Co3PdMn4 (Im-3m) was studied in DFT (PBEsol), where its magnetic moment per atom equals 2.13 μB per atom.